DFT results

amorphous HfO2 with a surface OH density of 6.7 nm⁻², Cl atom (bonded to Hf of the surface) of reacted SiMeCl3 (split into CH3Cl2Si (on O) and Cl (on Hf)), surface coverage 0.84 nm⁻²
functional: r2SCAN ΔSCF on r2SCAN+rVV10 geometries
remark: its lab check passed, but had no case like this; one small patch, and a learned potential made the glass; other products may be lower
binding energy Eb of the chlorine 2p3/2 level with respect to the vacuum level of the surface without adsorbates (calibrated to one measured line): 202.13 eV